According to HSE06 + spin-orbit coupling, holes in the valence band of monoclinic SnY4Te4 (No. 12) has a 300 K Seebeck coefficient when doped to 1e+18 carriers per cubic centimeter of -37 uV/K, a 300 K Seebeck coefficient when doped to 1e+19 carriers per cubic centimeter of -36 uV/K, a 300 K Seebeck coefficient when doped to 1e+20 carriers per cubic centimeter of 0 uV/K and a 300 K Seebeck coefficient when doped to 1e+21 carriers per cubic centimeter of 16 uV/K.

At the HSE06 + spin-orbit coupling level, holes in α-MoO3 (Pnma) shows a 300 K Seebeck coefficient when doped to 1e+18 carriers per cubic centimeter of 661 uV/K, a 300 K Seebeck coefficient when doped to 1e+19 carriers per cubic centimeter of 463 uV/K, a 300 K Seebeck coefficient when doped to 1e+20 carriers per cubic centimeter of 268 uV/K and a 300 K Seebeck coefficient when doped to 1e+21 carriers per cubic centimeter of 90 uV/K.

At the HSE06 + spin-orbit coupling level, holes in the valence band of trigonal PbAs2O6 (No. 162) shows a 300 K Seebeck coefficient when doped to 1e+18 carriers per cubic centimeter of 496 uV/K, a 300 K Seebeck coefficient when doped to 1e+19 carriers per cubic centimeter of 300 uV/K, a 300 K Seebeck coefficient when doped to 1e+20 carriers per cubic centimeter of 126 uV/K and a 300 K Seebeck coefficient when doped to 1e+21 carriers per cubic centimeter of 41 uV/K.

At the r2SCAN + spin-orbit coupling level, conduction electrons in triclinic BiMgO5As (No. 2) shows a 300 K Seebeck coefficient when doped to 1e+18 carriers per cubic centimeter of -626 uV/K, a 300 K Seebeck coefficient when doped to 1e+19 carriers per cubic centimeter of -428 uV/K, a 300 K Seebeck coefficient when doped to 1e+20 carriers per cubic centimeter of -239 uV/K and a 300 K Seebeck coefficient when doped to 1e+21 carriers per cubic centimeter of -86 uV/K.